With LDA, we obtain for wurtzite-type AlN with In substituting 16.7% of the cations in c-axis-oriented columns (no applied stress, Al40In8N48 supercell, polarity inversion in 48 f.u. via the lowest-energy unconstrained route found) (remark: not checked against measurements) a switching barrier of 99.8 meV per formula unit.

Calculations on a sulfur-for-oxygen substitution (S_O) in m-hafnia (charge -1, spin 1/2, on the O site with 3 Hf at a mean 2.08 Å, about C1 symmetry, nucleus: Hf with 7 O at 2.05 to 2.26 Å, 5.58 Å from the atom with the most spin) with PBEsol on HSE06 geometries (remark: hardly checked against measurements for such a metal; the orbital term is left out, and may be large; the isotropic part lacks core polarization) yield an isotropic ¹⁷⁷Hf hyperfine coupling a of 14.8 MHz and an axial ¹⁷⁷Hf hyperfine coupling b (A∥ = a + 2b) of -0.39 MHz.

Calculations on the removal of one surface atom as In(g) on initially clean InP(110) with 2.0 adsorbed HF molecules per nm² (1.47 nm² slab cell) with rev-vdW-DF2//r2SCAN+rVV10 (remark: not checked against measurements; a rebuilt layer, which a real surface needn't reach; an upper bound) yield a removal energy (at the easiest site found, with any ligands taken from the surface) of 4.17 eV.

Calculations on the reaction SiH(CH3)3* → Si(CH3)3* + H* on W(110) with harmonic transition-state theory on optB88-vdW//rev-vdW-DF2 (remark: the same calculation in rev-vdW-DF2 missed its lab check on barriers; it probably has a faster way to split; no saddle was found on the path; a reactant or product has no intact minimum) yield a log10 of the backward rate constant in s⁻¹ (300 °C, per site at unit coverages) of 7.4.

With transition-state theory on r2SCAN+rVV10, we obtain for the reaction SiCl2* → SiCl* + Cl* (decomposition of an adsorbed fragment; the group's Cl moves to a surface Ge atom that is bonded to its site) bridging neighbouring atoms of two dimers in one row (Ge and Ge) on otherwise clean Ge(001)-2×1 (2.56 nm² cell) (remark: this method missed its lab check on barriers) a log10 of the rate constant of crossing the barrier in s⁻¹ (300 °C) of 6.8, a log10 of the rate constant of crossing the barrier in s⁻¹ (400 °C) of 7.7 and a log10 of the rate constant of crossing the barrier in s⁻¹ (500 °C) of 8.3.

With r2SCAN + spin-orbit coupling + Boltzmann transport with a constant mean free path, we obtain for B31 rhodium germanide (relaxed using the r2SCAN functional, b the shortest axis and c the longest) (remark: the same calculation in r2SCAN missed its lab check; a component's sign depends on the scattering that is assumed; so anisotropic that a polycrystal's value can lie far from the mean) an ordinary weak-field Hall coefficient at 295 K (negative if electron-like) (field along a) of 4.22 ×10⁻¹⁰ m³/C, an ordinary weak-field Hall coefficient at 295 K (negative if electron-like) (field along b) of -1.99 ×10⁻¹⁰ m³/C, an ordinary weak-field Hall coefficient at 295 K (negative if electron-like) (field along c) of 4.83 ×10⁻¹⁰ m³/C and an ordinary weak-field Hall coefficient at 295 K (negative if electron-like) (averaged over directions) of 2.35 ×10⁻¹⁰ m³/C.

Calculations on SiH2Cl2 on chlorinated r-TiO2(110) with terminal and bridging Cl densities of 2.6 and 2.6 nm⁻² (non-dissociative adsorption, θ = 0.87 nm⁻²) with r2SCAN+rVV10 (remark: at best metastable, as a reacted form is lower in r2SCAN+rVV10) yield a deformation energy of the surface of 0.07 eV, a deformation energy of the adsorbate of 0.01 eV, an interaction energy of the deformed adsorbate and surface of -0.80 eV, a nonlocal dispersion term of the adsorption energy of -0.41 eV, a zero-point energy change on adsorption of 0.03 eV and a highest harmonic wavenumber of the adsorbate of 2320 cm-1.

Calculations on the gas-phase dissociation AsMe → As + CH3 with PBE0-D3(BJ)//ωB97X-D3(BJ) (remark: not checked against measurements) yield a bond dissociation energy at 0 K of 2.42 eV.

Calculations on Ni at the Σ3 (112) symmetric tilt boundary with a [1-10] tilt axis in fcc copper (substitutional at Cu site, 1.6 solute atoms/nm²) with PBEsol + Landauer transport (remark: the same calculation in r2SCAN missed its lab check on pure metals' clean boundaries; the solute hardly binds there; the solute's site lies off the boundary plane; may not be converged) yield a specific resistance added to the clean boundary's of 0.017 fΩ m², a specific resistance of 0.121 fΩ m², a mean electron reflection probability of 12.0 % and a Landauer conductance per area of 0.9927 ×10¹⁵ S/m².

Calculations on a Ga atom (bonded to 5 O at 1.89 to 2.04 Å) in InGaZnO4 in the amorphous state (quenched sample no. 2, free of defects) with HSE06 on r2SCAN geometries (remark: such values missed their lab check; a learned potential made the glass) yield a quadrupole coupling C_Q of ⁷¹Ga of -10.3 MHz.

With r²SCAN, we obtain for a single Na impurity atom in glassy SiO2 with 1 OH group to 6 Si (+1 charge state, average over supercells) (remark: the glass is a bond-switching model) a Bader charge of Na (at the transition state of migration) of 0.92 e, a net spin moment (at the transition state of migration) of 0 μB, a distance from Na to its nearest atom (at the transition state of migration) of 2.27 Å and a strain energy of the glass (at the transition state of migration) of 0.50 eV.

With HSE06-D3(BJ)//r2SCAN+rVV10, we obtain for the reaction Cl* + H* → HCl(g) (recombinative desorption) at the two atoms of one dimer (Ge-Cl and Si-H) on otherwise H-passivated Ge(001)-2×1 surface (in-plane supercell area 2.56 nm²) (remark: not checked against measurements) a reaction energy (to the separated products) of 2.41 eV, a reaction energy (to the adsorbed products, before desorption) of 2.24 eV and a desorption energy of the gaseous product of 0.18 eV.

Calculations on HfO2:Nb,N (Pbcn, Nb cation fraction 12.5%, N anion fraction 6.25%) (zero pressure, one Hf28Nb4O60N4 SQS) with LDA (remark: not checked against measurements) yield an energy relative to the polar Pca21 phase of 119.1 meV per formula unit.

Calculations on an O atom (bonded to C, and to Si of the surface; O-C 1.31 Å, O-surface Si 1.83 Å) of intact adsorbed Mo(CO)6 on pristine p(2×2)-reconstructed Si(100) with buckled dimers (0.85 nm⁻² coverage) with r2SCAN+rVV10 (remark: at best metastable, as a reacted form is lower) yield a height above the adsorbate-free surface's top heavy atom of 1.3 Å.

Calculations on wurtzite AlN co-doped with Mg (16.7% of cation sites) and Ti (16.7% of cation sites) ((0001) growth plane, -2% biaxial strain, disorder represented by a single quasi-random Al32Mg8Ti8N48 supercell) with r2SCAN+rVV10 (remark: not checked against measurements) yield a lattice constant a of 3.122 Å and a lattice constant c of 5.092 Å.

With r2SCAN+rVV10, we obtain for wurtzite AlN with Ca on 16.7% of the cation sites and Si on 16.7% of the cation sites ((0001) film at -2% biaxial strain, one quasi-random Al32Ca8Si8N48 cell, single domain) (remark: this method missed its lab check; functionals disagree widely) a piezoelectric constant d33,f of a clamped film (along its normal) of 1.96 pm/V.

Calculations on surface decomposition of COH* to CO* + H* on the Si termination of Mo3Si(110) with harmonic transition-state theory on rev-vdW-DF2 (remark: this method missed its lab check on barriers) yield a log10 of the forward rate constant in s⁻¹ (200 °C) of 9.9, a log10 of the forward rate constant in s⁻¹ (300 °C) of 10.4, a log10 of the forward rate constant in s⁻¹ (400 °C) of 10.8 and a log10 of the backward rate constant in s⁻¹ (300 °C, per site at unit coverages) of 0.3.

Calculations on aluminum and niobium co-doped tetragonal-phase HfO2 (P42/nmc), at 6.25% and 6.25% of cation sites, respectively (epitaxially strained to the (001) plane of the polar phase at +2% biaxial strain, in its own lowest-energy orientation, single Hf28Al2Nb2O64 SQS) with LDA (remark: not checked against measurements; the tetragonal cell is distorted, and is tetragonal only on average) yield a mean optical permittivity of 5.06.

With LDA, we obtain for anatase TiO2 co-doped with 1 In and 1 Sb on Ti sites per 8 formula units (lowest-energy configuration found, zero stress, space group P1) (remark: not checked against measurements) a computed band gap of 2.20 eV.

Calculations on the fourth transition state in the aqueous cleavage of the Si-N bond of Si(NH2)2-NH in the ring Si(NH2)2NH(SiH2NH)2 (a cluster model of silicon nitride) by HF2⁻ (3 further explicit waters, etchant at 1 mol/L, associative path; at this point: Si-N breaks) with ωB97M-V/SMD//B3LYP-D4 yield a Si-N Wiberg bond order (bond to the leaving group) of 0.20, an intrinsic atomic orbital charge on the central Si of 1.81 e and an intrinsic atomic orbital charge on the leaving N of -1.00 e.

With r2SCAN ΔSCF on r2SCAN+rVV10 geometries, we obtain for a Hf atom (in C11H13Hf; bonded to 11 C, and to O of the surface) of the adsorbed product of the step O-H* + HfCp2Me2 → O-Hf(C5H5)2Me* + CH4 on hydroxylated α-cristobalite SiO2(101) (single silanols, 4.9 OH/nm²) (0.61 nm⁻² coverage) (remark: not checked against measurements; the product may have lower forms; less sure for a transition metal in a compound) a core-level Hf 4f7/2 binding-energy shift (relative to Hf bonded to 12 C in gaseous HfCp2Me2) of 0.54 eV, an initial-state part of the Hf 4f7/2 shift (relative to Hf bonded to 12 C in gaseous HfCp2Me2) of 1.07 eV and a final-state (screening) part of the Hf 4f7/2 shift (relative to Hf bonded to 12 C in gaseous HfCp2Me2) of -0.53 eV.

Calculations on the gas-phase reaction Rh(hfac)(CO)2 + NH3 → Rh(NH2)(CO)2 + Hhfac (hfac: hexafluoroacetylacetonato) with ωB97M-V//PBE0-D3(BJ) (remark: not checked against measurements) yield a reaction enthalpy at 298 K of 174.1 kJ/mol, a Gibbs energy of reaction at 298 K and 1 bar of 157 kJ/mol, a Gibbs energy of reaction at 500 K and 1 bar of 144 kJ/mol and a Gibbs energy of reaction at 700 K and 1 bar of 131 kJ/mol.

With r2SCAN+rVV10//rev-vdW-DF2, we obtain for Co(Me-amd) adsorbed on Co/Si-terminated CoSi(100) (Me-amd: N,N'-dimethylacetamidinate) (remark: the same calculation in rev-vdW-DF2 missed its lab check; the energy of spin polarization is rev-vdW-DF2's; the slab's lower magnetic state isn't used) a formation energy (against Co(s), CH4(g), NH3(g) and H2(g)) of 3.87 eV.

With rev-vdW-DF2, we obtain for the band of the umbrella of CH3 bonded to Si (2 modes per cell) at the reacting site after the step N-H* + SiMe2(NMe2)2 → N-SiMe2(NMe2)* + HNMe2 on β-phase Si3N4 (0001) surface with areal densities of 6.0 NH2/nm² and 6.0 NH/nm² (1.5 nm² per periodic cell) (remark: not checked against measurements; the product may have lower forms) an infrared intensity (per cell, field normal to the surface) of 3.6 km/mol.

Calculations on V4Zn5 in I4/mmm, No. 139 with RPBE//rev-vdW-DF2 (remark: not checked against measurements) yield a harmonic free energy of formation at 200 °C of -0.013 eV/atom, a harmonic free energy of formation at 300 °C of -0.006 eV/atom and a harmonic free energy of formation at 400 °C of 0.000 eV/atom.

Calculations on the gas-phase dissociative electron attachment e⁻ + AlMe2(PH3) → AlMe(PH3)⁻ + CH3 with B2GP-PLYP-D3(BJ)//ωB97X-D3(BJ) (remark: not checked against measurements) yield a thermochemical threshold energy at 0 K of 2.12 eV.

With ωB97M-V//ωB97X-D3(BJ), we obtain for the gas-phase dissociation RuOBr2⁺ → RuBr2⁺ + O (remark: not checked against measurements; a ground state's spin is unsure) a dissociation energy at 0 K of 3.89 eV.

With r2SCAN+rVV10, we obtain for Cl on S's site beside Cl on S's site in the same plane in free-standing monolayer 2H-WS2 (remark: not checked against measurements) a binding energy (positive if they attract) (between neutral defects) of 0.33 eV.

Calculations on the gas-phase ion-pair formation e⁻ + MoOCl(OMe) → MoO(OMe)⁺ + Cl⁻ + e⁻ with PBE0-D3(BJ)//ωB97X-D3(BJ) (remark: not checked against measurements) yield a thermochemical threshold energy at 0 K of 8.48 eV.

Calculations on hafnium dodecaboride in Fm-3m, No. 225 (r²SCAN geometry) with GGA-PBEsol yield a ballistic conductance per area (across the (001) plane) of 0.508 ×10¹⁵ S/m², a ballistic conductance per area (across the (110) plane) of 0.584 ×10¹⁵ S/m² and a ballistic conductance per area (across the (111) plane) of 0.607 ×10¹⁵ S/m².

Calculations on Ca5Ag3 in I4/mcm, No. 140 (r²SCAN geometry) with HSE06 + Boltzmann transport with a constant mean free path (remark: the same calculation in r2SCAN missed its lab check) yield an apparent carrier density from the size of the mean Hall coefficient at 295 K of 1.22 ×10²² cm⁻³ and a Hall mobility at 295 K per nm of mean free path of 2.61 cm²/(V s).

With a collision-limit estimate on r2SCAN-D4//PBE0-D3(BJ), we obtain for the gas-phase reaction GaH2(SiH3) → GaH(SiH3) + H (remark: not checked against measurements) a log10 of an upper bound on the high-pressure rate constant in s⁻¹ (200 °C) of -18.6, a log10 of an upper bound on the high-pressure rate constant in s⁻¹ (300 °C) of -12.5 and a log10 of an upper bound on the high-pressure rate constant in s⁻¹ (400 °C) of -8.2.